Simulation summary

- SnTiN₂ [R3̄m], at a pressure of 15 GPa: WC mean magnitude of the group velocity on the Fermi surface 2.753 10⁵ m/s
- ScTaSbP [P-6m2], P-6m2 order with 5% unlike pairs: PBEsol computed E_g 0.0 eV
- PdNiSi₂ [P2₁/m]: PBEsol shortest Si–X distance (X in the first shell) 2.296 Å, maximum distance from Si to its first-shell neighbors 2.737 Å
- ilmenite-type zinc metagermanate, (101̄0)-plane biaxial strain: -0.5%: rigid-ion Morse (force field) E_strained − E_unstrained 0.553 meV atom⁻¹, average in-plane stress (σ_xx + σ_yy)/2 (tensile > 0) -1.826 GPa
- GeSi₂O₆ [C2]: LAK (remark: doubtful) hole effective mass (harmonic mean over directions) 3.402 m0
- hcp palladium [P6₃/mmc]: PBE DOS within ~0.2 eV of E_F 2.425 states/eV per atom, mean magnitude of the group velocity on the Fermi surface 2.168 10⁵ m/s
- YInNb₂S₄Se₄, isolated sheet: PW91 (remark: doubtful) work function 5.5 eV
- La₂Mn₂O₃Se₂ [I4/mmm], uniaxial strain ε = -1% along [100]: r²SCAN computed E_g^dir 1.556 eV
- TaZn3 [Pm-3m]: r²SCAN DOS within ~0.2 eV of E_F 0.299 states/eV per atom, mean magnitude of the group velocity on the Fermi surface 6.157 10⁵ m/s
- RuPdPtNi [Pmmm]: PBEsol ρ_calc 14.31 g/cc, mean nearest-neighbour (NN) spacing 2.662 Å, cell length a 3.763 Å, b-axis lattice constant 3.766 Å, c lattice constant 3.777 Å, average Pd-site bond length (12 nearest neighbors) 2.665 Å
- Ti₂NbMoN₄ [P3m1], uniaxial strain ε = +1% along [11̄00]: PW91 DOS within ~0.2 eV of E_F 0.655 states/eV per atom
- Mg₂ZrTiO₆ [P4/mmm]: PBEsol bulk modulus K 179 GPa